Simulation summary

According to PET-OMat-S (machine-learned potential), LuCoAl2 (Cmcm) has an energy of formation of -0.54 eV/atom.
At the r2SCAN level, FePdP (P4/nmm) shows a lattice constant a of 3.603 Å, a lattice constant c of 5.868 Å, a density of 8.423 g/cm³ and a mean distance to the nearest neighbour of 2.248 Å.
At the RPA@r²SCAN level, rhombohedral InAl$_2$C (R-3m) shows an energy of formation of -0.07 eV/atom.
At the r2SCAN level, rhombohedral Mg$_2$Hg$_2$S$_3$Te (R3m) shows an energy of formation of -0.74 eV/atom.